- L12 Fe3Ga [Pm-3m]: LDA average DOS within approximately ±0.4 eV of the Fermi level 0.819 states/eV per atom, spin polarization around the Fermi energy -18.70 %, largest local spin magnetic moment μ$_{spin}$ 2.269 μB; vs expt.: Fe3Ga (Fm-3m): ordered moment = 2.18 μB (for Fe, 298 K, site D)
- monoclinic Nb$_{2}$Ni$_{3}$Pt [No. 5]: r²SCAN average DOS within approximately ±0.4 eV of the Fermi level 0.704 states/eV per atom, shear modulus (VRH average) 72.01 GPa, polycrystalline Young's modulus (Hill) 195.3 GPa, highest zone-center phonon frequency of the computed cell 276.5 cm⁻¹, isotropic Poisson ratio (VRH) 0.356, v$_{L}$ (polycrystal) 5.342 km s⁻¹
- monoclinic MgAuF$_{4}$ [No. 14]: r²SCAN average DOS within approximately ±0.4 eV of the Fermi level 0.283 states/eV per atom
- orthorhombic Zr$_{3}$AgAu$_{5}$Al$_{3}$ [No. 44]: optB88-vdW average DOS within approximately ±0.4 eV of the Fermi level 0.373 states/eV per atom
- tetragonal CaMg$_{3}$La$_{2}$ [No. 123]: HSE06 average DOS within approximately ±0.4 eV of the Fermi level 0.746 states/eV per atom, highest zone-center phonon frequency of the computed cell 203.6 cm⁻¹
- hexagonal TiMo$_{2}$GaC$_{2}$ [No. 194], lattice parameters set to TiMo$_{2}$AlC$_{2}$ values: PBEsol average DOS within approximately ±0.4 eV of the Fermi level 0.433 states/eV per atom
- orthorhombic ordered Ta$_{1.5}$Nb$_{0.5}$Au$_{3}$ [No. 38]: LDA average DOS within approximately ±0.4 eV of the Fermi level 0.687 states/eV per atom
- hexagonal Mo$_{6}$As$_{5}$P [No. 189]: SCAN average DOS within approximately ±0.4 eV of the Fermi level 0.406 states/eV per atom
- trigonal Cd$_{6}$STe$_{5}$ [No. 164]: r2SCAN+rVV10+SOC (remark: doubtful) average DOS within approximately ±0.4 eV of the Fermi level 0.312 states/eV per atom
- cubic MgIn$_{3}$O [No. 221]: r2SCAN+rVV10 average DOS within approximately ±0.4 eV of the Fermi level 0.456 states/eV per atom
- tetragonal ordered Ge$_{0.5}$Si$_{0.5}$ [No. 139]: LDA average DOS within approximately ±0.4 eV of the Fermi level 0.457 states/eV per atom
- orthorhombic V$_{3}$Re [No. 65]: optB88-vdW average DOS within approximately ±0.4 eV of the Fermi level 0.876 states/eV per atom